Calculated properties

* In7GaTe2Se6 in Pm, neutral Se vacancy (site 3 of 6), 32-atom cell, from the pure elements: HSE06+D3(BJ) (remark: doubtful: it includes the strain energy of another functional's geometry) E_form 3.10 eV
* TiTaRu2 in Cmmm, neutral Ru vacancy (8-fold site), 24-atom cell, from the pure elements: r2SCAN meta-GGA E_form 1.80 eV
* TaRu3 in #194, neutral ruthenium vacancy, 24-atom host supercell, Ru-rich regime: PET-OMat-S (machine-learned potential) E_form 1.94 eV
* In2Ga2SnO8 in C2/m, neutral Sn-on-Ga antisite, 39-atom cell, from the pure elements: DFT-LDA (remark: doubtful: it includes the strain energy of another functional's geometry) E_form 1.00 eV
* CoSi4 in P3121, neutral Si vacancy (site 2 of 3), 30-atom cell, Si-rich: optPBE-vdW E_form 1.57 eV
* Sn5Ge6C in #8, neutral native carbon interstitial, 36-atom cell, μ_i = μ_i(pure element): r2SCAN+D3(BJ)-ATM (remark: doubtful: it includes the strain energy of another functional's geometry) E_form 1.16 eV
* Mg2PtGaO6 in #146, neutral oxygen vacancy (site 2 of 2), 40-atom cell, μ_i = μ_i(pure element): MACE-MPA-0 (machine-learned potential) E_form 1.80 eV
* Ga3Al4BN8 in #8, neutral gallium-on-aluminum antisite (site 2 of 3), 32-atom cell, μ_i = μ_i(pure element): DFT-LDA (remark: doubtful: it includes the strain energy of another functional's geometry) E_form 1.90 eV
* Ca2La3Sn3 in #193, neutral lanthanum vacancy, 32-atom cell, μ_i = μ_i(pure element): HSE06 hybrid DFT (remark: doubtful: it includes the strain energy of another functional's geometry) E_form 2.68 eV
* Hf2CoAl8 in #123, neutral aluminum vacancy (site 2 of 3), 33-atom cell, μ_i = μ_i(pure element): r2SCAN+SOC (remark: doubtful: it includes the strain energy of another functional's geometry) E_form 1.56 eV
* ZrPt6Zn5 in #12, neutral zinc vacancy (site 2 of 3), 36-atom cell, μ_i = μ_i(pure element): HSE06 hybrid DFT (remark: doubtful: it includes the strain energy of another functional's geometry) E_form 1.47 eV
* MnCr2Se4 in P-1, neutral Mn vacancy, 28-atom cell, from the pure elements: HSE06 hybrid DFT (remark: doubtful: it includes the strain energy of another functional's geometry) E_form 2.45 eV